First-principles data

When a free-standing (111) film of 6 cation layers cut from polar orthorhombic (Pca21) ZrO2 (polar axis c, with 1 × (OH⁻ added on the positive face and H⁺ added on the negative face), doped with 2 La for Zr and 1 O vacancy per 46 Å² cell, dopants in the middle layers) is calculated with LDA on r2SCAN+rVV10 geometries (remark: not checked against measurements; the doped film is only metastable), the ΔE_sol(La) (hex. La2O3 in, monoclinic ZrO2 out) is 0.253 eV per La.